## (101) surface of α-cristobalite SiO2 with 4.9 Q³ silanols per nm², reaction O-SiH3* + Me2NNH2 → O-SiH2(NHNMe2)* + H2 (co-reactant's ligand exchange; following O-H* + SiH3(NiPr2) → O-SiH3* + HNiPr2; the grafted Si is bonded to one O of the surface), 1.63 nm² surface cell
transition-state theory on HSE06-D3(BJ)//r2SCAN+rVV10 results
remark: r2SCAN+rVV10 missed its lab check on barriers
log10 surface reaction rate constant (s⁻¹, from the adsorbed state, 300 °C): -0.9
log10 surface reaction rate constant (s⁻¹, from the adsorbed state, 400 °C): 0.9